Computed values

At the r2SCAN+rVV10 level, a-C65H22Si13 (mass density 2.106 g cm⁻³) (remark: a learned potential made the glass; this method failed its lab check; its conductivities tend to be low) shows a κ_AF(300 K) of 1.01 W/m-K and a heat diffusivity at room temperature of 0.564 mm²/s.
At the r2SCAN level, O vacancy in amorphous In2O3 (mean over sites) (remark: the same calculation in HSE06 failed its lab check; a learned potential made the glass) shows an ε(2+/0) − E_v of 1.93 eV.
According to r2SCAN+rVV10, a-La2O3-ZrO2 (molar ratio 49.3:50.7) (remark: a learned potential made the glass; this method failed its lab check; its conductivities tend to be low) has a κ_AF at 600 K of 0.864 W/m-K.
At the r2SCAN+rVV10 level, a-La2O3-HfO2-PbO-TeO2 (molar ratio 41.8:44:7.1:7.1) (remark: a learned potential made the glass; this method failed its lab check; its conductivities tend to be low) shows a κ_AF at 600 K of 0.779 W/m-K.